Formula; Symmetry; Case; Theory; Formation energy [eV/atom]
GeIrO4; Cmmm; -; r²SCAN; -1.28
FeCsSe2; C2/c; -; r²SCAN; -0.99
MoAl2O6; P1; -; r²SCAN; -2.65
NiZnY2Se5; Cm; no spin; r²SCAN+rVV10; -1.40